Simulation summary

Compound, Case, Theory, Remark, Mean length of the bonds involved in the stretch [angstrom]
low-cristobalite SiO₂(101) (single-silanol coverage: 4.9 nm⁻²), "band of the O-H stretch of weakly hydrogen-bonded OH bonded to Si (the 3rd highest in wavenumber of 3 such; one mode per cell) at the reacting site after the step Hf-O-H* + ZrCl4 → Hf-O-ZrCl3* + HCl (earlier: HfCl4 binds at O-H and loses Cl as HCl, then H2O replaces the grafted group's Cl with OH, releasing HCl (three times)), A_cell = 1.6 nm²", rev-vdW-DF2, the product may have lower forms, 0.983